DFT results

PBEsol gives the lead hafnium zirconium oxide Pb4Hf3ZrO12 [No. 107] (remark: doubtful: the cell and its end members may not have kept one structure) an enthalpy of mixing ΔH_mix from the P4mm end members PbHfO3 and PbZrO3 of 0.577 meV atom⁻¹.